Computed values

Calculations on tetragonal Be1 Li2 Se4 Sn1 (space group I-4, no. 82) (at a pressure of 1 GPa) with r2SCAN (remark: doubtful) yield an average electron effective mass of 0.74 m_0.
Calculations on ZrO2 (space group Pca21) (-1.5% biaxial strain in the (010) plane) with revTPSS (remark: doubtful) yield an average electron effective mass of 1.82 m_0.
With r2SCAN, we obtain for rhombohedral Ag1 Cs3 K2 Sb2 (space group R-3m, no. 166) an average electron effective mass of 0.21 m_0.
With r2SCAN, we obtain for PbMg2ZnSe4 (space group Pm) an average electron effective mass of 0.53 m_0.